Calculated properties

formula; symmetry; case; functional; result; expt.
Tl5VO5; #1; non-spin-polarized; r2SCAN+rVV10; "shear modulus 11.5 GPa; modulus of elasticity 30.3 GPa"; -
LiSc2O3 (001) surface; #71; -; r²SCAN; work function φ 2.73 eV; -
ordered Ba0.5Sr0.5AgO2 (103) surface; #123; -; r²SCAN; work function φ 3.79 eV; -
sternbergite (AgFe2S3); -; -; r²SCAN; "density 4.24 g/cc; ΔE vs. competing phases 6 meV/atom; cohesive energy (E_coh) 4.01 eV atom⁻¹"; density = 4.303 g/cm³ (sternbergite, 298 K, X-ray cell volume)
TaPd4; #87; -; phonons alone in r2SCAN, at 300 K; electron mean free path λ at 300 K (r2SCAN) 4.7 nm; -
Gd3NbO7; #40; -; r²SCAN; "density 7.44 g/cc; ΔE vs. competing phases -4 meV/atom; cohesive energy (E_coh) 7.05 eV atom⁻¹"; -
Sc2C; #166; -; r²SCAN; formation energy -0.58 eV atom⁻¹; -
Cu2SO4; #70; temperature: 300; Boltzmann equation in r2SCAN+U; mean relative phonon linewidth at 300 K (BTE, r2SCAN+U) 19.2 %; -
Al6As4O15; #20; -; r²SCAN; computed band-gap energy 4.32 eV; -
SeO2; #148; -; r2SCAN+rVV10; computed band-gap energy 3.99 eV; -
Al2B5; #12; -; r2SCAN, harmonic; "lowest Γ-point optical phonon frequency (r2SCAN, negative if imaginary) 236 cm-1; max. phonon frequency at q = 0 (r2SCAN, without NAC) 947 cm-1; lowest r2SCAN vibrational frequency among modes that double the unit cell (negative for an imaginary mode) 168 cm-1; largest imaginary phonon frequency (r2SCAN, given as negative, 0 if none) 0 cm-1; upper limit of the r2SCAN phonon spectrum 979 cm-1; phonon DOS centroid (r2SCAN) 540 cm-1"; -
BaSi7P10; #1; -; r²SCAN; "density 2.88 g/cc; ΔE vs. competing phases -41 meV/atom; cohesive energy (E_coh) 4.19 eV atom⁻¹"; -
V3Ru5CuGe; #8; -; r²SCAN; bulk modulus 263 GPa; -
NiIr2Sn3; P-6m2; -; r²SCAN; "density 12.43 g/cc; ΔE vs. competing phases 210 meV/atom; cohesive energy (E_coh) 4.83 eV atom⁻¹; density of states at the Fermi energy 0.51 per eV per atom"; -
double perovskite Cs2NaYF6; -; -; evGW0; computed band-gap energy 11.94 eV; -
Cr2TiO5; #15; -; r2SCAN+U; "shear modulus 112 GPa; modulus of elasticity 284 GPa"; -